Calculations on a neutral Ti-on-Pd antisite defect (5-fold site) in Sr2TiPd3As4 (space group P-4m2) (40-atom cell) with DFT-r2SCAN yield an average outward breathing displacement of the defect's nearest neighbours of 0.022 Å and a maximum host-atom displacement of 0.112 Å.
Calculations on a neutral vacancy on the Mg sublattice in Mg2Cd2HgTe5 (space group C2) (30-atom cell) with DFT-r2SCAN yield an average outward breathing displacement of the defect's nearest neighbours of -0.202 Å and a maximum host-atom displacement of 0.221 Å.
Calculations on a neutral vacancy on the Co sublattice in Ti2Co2Ni2GaAl (space group P-4m2) (32-atom cell) with DFT-r2SCAN yield an average outward breathing displacement of the defect's nearest neighbours of -0.052 Å and a maximum host-atom displacement of 0.092 Å.
With DFT-r2SCAN, we obtain for a neutral Ru-on-Pt antisite defect (site 2 of 5) in RuPt14Pd (space group P4/mmm) (32-atom cell) an average outward breathing displacement of the defect's nearest neighbours of -0.034 Å and a maximum host-atom displacement of 0.045 Å.
With DFT-r2SCAN, we obtain for a neutral vacancy on the Ni sublattice (next to 10 Ni and 2 Sn) in Ni5Sn (space group R32) (24-atom cell) an average outward breathing displacement of the defect's nearest neighbours of 0.003 Å and a maximum host-atom displacement of 0.196 Å.
With DFT-r2SCAN, we obtain for a neutral Si vacancy in Mn3Si (space group Fm-3m) (32-atom cell) an average outward breathing displacement of the defect's nearest neighbours of -0.159 Å and a maximum host-atom displacement of 0.159 Å.
Calculations on a neutral Ag-on-Se antisite defect in SrScAgSeTe2 (space group Cmcm) (36-atom cell) with DFT-r2SCAN yield an average outward breathing displacement of the defect's nearest neighbours of -0.005 Å and a maximum host-atom displacement of 0.713 Å.
With DFT-r2SCAN, we obtain for a neutral vacancy on the C sublattice in Hf4CN3 (space group C2/m) (48-atom cell) an average outward breathing displacement of the defect's nearest neighbours of 0.087 Å and a maximum host-atom displacement of 0.097 Å.
Calculations on a neutral Br vacancy in Ag2RhBr6 (space group P-31m) (27-atom cell) with r²SCAN+D3(BJ) yield an average outward breathing displacement of the defect's nearest neighbours of 0.072 Å and a maximum host-atom displacement of 0.142 Å.
With DFT-r2SCAN, we obtain for a neutral C vacancy in CrFe2GaC (space group P4/mmm) (30-atom cell) an average outward breathing displacement of the defect's nearest neighbours of -0.084 Å and a maximum host-atom displacement of 0.132 Å.
With DFT-r2SCAN, we obtain for a neutral vacancy on the Pt sublattice (site 2 of 4) in V2Pt9Ag (space group P4/mmm) (24-atom cell) an average outward breathing displacement of the defect's nearest neighbours of -0.033 Å and a maximum host-atom displacement of 0.074 Å.
With DFT-r2SCAN, we obtain for a neutral Ta-on-Si antisite (site 2 of 2) in LaSi2TaO8 (space group I-4) (24-atom cell) an average outward breathing displacement of the defect's nearest neighbours of 0.207 Å and a maximum host-atom displacement of 0.312 Å.
With DFT-r2SCAN, we obtain for a neutral vacancy on the Sc sublattice in MgScNb2N4 (space group P2/m) (32-atom cell) an average outward breathing displacement of the defect's nearest neighbours of 0.099 Å and a maximum host-atom displacement of 0.155 Å.
Calculations on a neutral vacancy on the Zn sublattice (11-fold site) in Ir2AuZn4 (space group Cmmm) (28-atom cell) with DFT-r2SCAN yield an average outward breathing displacement of the defect's nearest neighbours of -0.039 Å and a maximum host-atom displacement of 0.209 Å.
With DFT-r2SCAN, we obtain for a neutral In-on-Te antisite defect in AgCuIn2Se2Te2 (space group C2) (32-atom cell) an average outward breathing displacement of the defect's nearest neighbours of -0.066 Å and a maximum host-atom displacement of 0.730 Å.
Calculations on a neutral C-on-S antisite (site 2 of 2) in Y8CSe3S4 (space group R-3m) (32-atom cell) with DFT-r2SCAN yield an average outward breathing displacement of the defect's nearest neighbours of -0.208 Å and a maximum host-atom displacement of 0.227 Å.